DFT results

Pt2Te3 in R-3m, substitutional S on the Te site (site 1 of 3), 16.7% S doping by rev-vdW-DF2 => mean density of states in a window of roughly ±0.4 eV centred on EF 0.341 states/eV per atom
GdH2O2Cl in P21/m, substitutional La on the Gd site, substituted fraction x = 1/4 by PBEsol => energy of substitution -0.09 eV
Si4CGe3 in P-4m2, neutral C monovacancy, 64-atom supercell, referenced to the pure elements by PBEsol => defect formation enthalpy ΔHf -0.11 eV
V in Pm-3n by optPBE-vdW => mean density of states in a window of roughly ±0.4 eV centred on EF 1.473 states/eV per atom
keithconnite (Pd20Te7), substitutional N on the Te site (12-fold site), substituted fraction x = 1/7 by r2SCAN+D3(BJ)-ATM => mean density of states in a window of roughly ±0.4 eV centred on EF 0.505 states/eV per atom
CoFeTaTi in F-43m, (1 1 0) slab, film 8.4 angstroms in thickness by PBEsol => vacuum work function 4.35 eV
SnMg7 in I4/mmm, substitutional Bi on the Sn site, substituted fraction x = 1/9 by optB88-vdW => mean density of states in a window of roughly ±0.4 eV centred on EF 0.385 states/eV per atom
Fe3As in P63/mmc, (0001) slab, film 6.3 angstroms in thickness by LDA+SOC (remark: doubtful: it includes the strain energy of another functional's geometry) => surface energy σ 1.85 J/m^2
Pb7S2Se2Te3 in P-1, (1 1 0) slab, film 8.5 angstroms in thickness by MACE-MPA-0 (machine-learned potential) => surface energy σ 0.24 J/m^2
Hg4CdS5 in Cm by PET-MAD-S 1.6 (machine-learned potential) (remark: without LO-TO splitting) => highest Γ-point phonon frequency 281 1/cm
AgF2 in Immm by r2SCAN+D4 => mean density of states in a window of roughly ±0.4 eV centred on EF 0.566 states/eV per atom
NbNiAs in Pnma, (001) surface, 7.2 Å film by r2SCAN+rVV10 => vacuum work function 3.96 eV